DFT results

Q: What does r2SCAN+rVV10 give for H-covered Ni(111) at a coverage of 19.2 H atoms/nm², starting from the clean surface (0.62 nm² cell) (remark: from a provisional projection)?
A: The bond-averaged H–Ni ICOHP for added H with 3-fold Ni coordination in an fcc hollow is -1.53 eV and the average order of the H–Ni bonds as given by ICOBI for added hydrogen occupying an fcc hollow and attached to 3 Ni is 0.22.